We ran r2SCAN meta-GGA on Mg4PtZn [F-43m] (remark: metallic, and in good metals electrons carry most of the heat) and found that its bulk/shear modulus ratio is 2.10, its longitudinal sound velocity is 4.14 km/s, its speed of sound (transverse waves) is 2.24 km/s, its mean sound speed is 2.50 km/s, its Debye temperature is 279 K and its κ_min is 0.68 W m-1 K-1.
When ScZr2Sb2 [P4/mbm] is calculated with r2SCAN meta-GGA (remark: metallic, and in good metals electrons carry most of the heat), the bulk/shear modulus ratio is 1.66, the longitudinal sound velocity is 5.15 km/s, the speed of sound (transverse waves) is 2.98 km/s, the mean sound speed is 3.31 km/s, the Debye temperature is 346 K and the κ_min is 0.76 W m-1 K-1.